Computed values

α-quartz SiO2(10-10) with 7.6 vicinal silanols per nm², etch step (*O)3Si(OH) + HF(g) → (*O)2SiF(OH) + *OH (HF breaking the Si-O back bond), 1.31 nm² cell
functional: HSE06-D3(BJ)//r2SCAN+rVV10 with a CCSD(T) cluster correction
remark: not checked against measurements
ΔE_ads prior to reaction (< 0 when bound): -0.63 eV

otherwise Cl-covered Ge(001)-2×1, reaction SiH3CH3(g) → SiH3* + CH3* (dissociative adsorption) at the two atoms of one dimer (bare Ge and bare Ge), 2.56 nm² cell
functional: RPBE//r2SCAN+rVV10
remark: not checked against measurements
adsorption energy of the reactant before it reacts (negative values mean binding): 0.02 eV
ΔE_rxn from the separated reactants to the product: -0.76 eV

clean m-HfO2(001), etch step *HfBr + HBr(g) → *HfBr-Br + H (on 1 O), where Br is shared with Hf (HBr splitting its H-Br bond; once the site has reacted with 1 HBr), 1.06 nm² slab cell
functional: rev-vdW-DF2//r2SCAN+rVV10
remark: not checked against measurements; the surface is metastable, as it has a lower form
ΔE_ads before reaction (negative if bound): -0.42 eV
ΔE from the separated reactants to the product: -0.91 eV

Cl-covered Si(111), reaction GeH2(g) + Cl* → GeH2Cl* (insertion in a surface bond) at a surface Si atom, 1.15 nm² cell
functional: HSE06-D3(BJ)//r2SCAN+rVV10
remark: not checked against measurements
ΔE_ads of the pre-reaction complex (negative when bound): -0.36 eV
ΔE_rxn (separated reactants → product): -1.88 eV

amorphous Al2O3 with 7.2 F per nm², ligand transfer F* + AlCl2(CH3) → Cl* + AlFCl(CH3), which hands Cl to a top Al atom (originally bonded to 2 O and 2 F), 1.11 nm² cell
functional: ωB97M-V//r2SCAN+rVV10
remark: not checked against measurements; one patch of a glass that a learned potential made; the surface is metastable, as it has a lower form
ΔE_ads before reaction (negative if bound): -1.92 eV
ΔE (separated reactants → separated products): -0.03 eV
reaction energy before product desorption, relative to the separated reactants: -1.47 eV
desorption energy (E_des) of the gas-phase product: 1.44 eV

β-Si3N4(10-10) with a mixed termination of 4.5 NH2 nm⁻² and 4.5 NH nm⁻², etch step (*N)3Si(OH) + H2O(g) → (*N)2Si(OH)2 + *NH (H2O breaking the Si-N back bond, with a neighbouring group of the surface as the proton's relay), A_cell = 1.32 nm²
functional: rev-vdW-DF2//r2SCAN+rVV10
remark: not checked against measurements
ΔE_ads prior to reaction (< 0 when bound): -0.59 eV
reaction energy ΔEr (product relative to isolated reactants): -0.24 eV
ΔE_rxn (separated reactants → product, best site found): -0.38 eV

hydroxylated rutile SnO2(110) with 4.7 terminal and 4.7 bridging OH groups per nm², reaction O-H* + SnEt4 → O-SnEt3* + C2H6 (first ligand exchange), in-plane supercell area 1.29 nm²
functional: HSE06-D3(BJ)//r2SCAN+rVV10
remark: not checked against measurements; sensitive to the slab's thickness
adsorption energy of the reactant before it reacts (negative values mean binding): -0.79 eV
reaction energy from separated reactants to separated products, best site found: -1.41 eV

bare wurtzite ZnO(10-10), reaction ZrCl4 → ZrCl3* + Cl* (dissociative adsorption), 1.34 nm² cell
functional: rev-vdW-DF2//r2SCAN+rVV10
remark: not checked against measurements
ΔE_ads of the pre-reaction complex (negative when bound): -3.61 eV
ΔE_rxn (separated reactants → product): -3.32 eV